optPBE-vdW gives the (110) facet of CoMoNb2 (Fm-3m) (film 6.6 angstroms in thickness) an E_vac − E_F of 4.7 eV.

HSE06 gives the (100) facet of Mn2BaGe2 (I4/mmm) (film 4.0 angstroms in thickness) an E_vac − E_F of 3.0 eV.

N12 predicts that the (010) facet of Bi2SnIn2Ca (Pmc21) (film 10.7 angstroms in thickness) has an E_vac − E_F of 2.3 eV.

SCAN+rVV10 predicts that a slab model of the (100) surface of ScTe4 (around 13 angstroms thick, outermost tellurium swapped out for sulfur) has an E_vac − E_F of 5.6 eV.

LDA predicts that the (100) facet of NiRb2Sb2 (Cmcm) (film 11.0 angstroms in thickness) has an E_vac − E_F of 3.1 eV.

HSE03 predicts that the (11-20) facet of Y3N2 (R-3m) (film 6.9 angstroms in thickness) has an E_vac − E_F of 2.9 eV.

HSE06 predicts that the (101) facet of Al5Ni2RuTi2 (P4/mmm) (film 8.6 angstroms in thickness) has an E_vac − E_F of 3.9 eV.

r2SCAN gives the (100) surface of YFeIrSi2 (I-4m2) (8.0 Å film) an E_vac − E_F of 4.3 eV.

PBEsol gives the (100) facet of Pt2CoFe (I4/mmm) (film 3.8 angstroms in thickness) an E_vac − E_F of 5.1 eV.

r2SCAN gives a slab model of the (100) surface of Ni3Ru4 (roughly 8 Å in thickness, a {221} face of the cubic parent, outermost ruthenium substituted with iron) (remark: doubtful) an E_vac − E_F of 4.4 eV.

HSE06 gives the (10-11) facet of Sr4S3 (R-3m) (film 3.6 angstroms in thickness) an E_vac − E_F of 2.7 eV.

PBEsol predicts that the (100) surface of Ca2Pd3 (P4/mbm) (10.5 Å film) has an E_vac − E_F of 3.1 eV.

HSEsol gives the (110) facet of Al2Ru3Mo (P4/mmm) (film 6.3 angstroms in thickness) an E_vac − E_F of 5.0 eV.

PBEsol gives the (110) facet of Rh8Ta (I4/mmm) (film 11.4 angstroms in thickness) an E_vac − E_F of 4.9 eV.

r2SCAN+SOC gives the (101) surface of Ti2WSi2 (P4/mbm) (10.6 Å film) an E_vac − E_F of 4.0 eV.

HISS+SOC predicts that the (110) facet of Zn2IrTi (F-43m) (film 6.5 angstroms in thickness) (remark: doubtful: the cell's symmetry or starting geometry may have kept it from a lower structure) has an E_vac − E_F of 4.6 eV.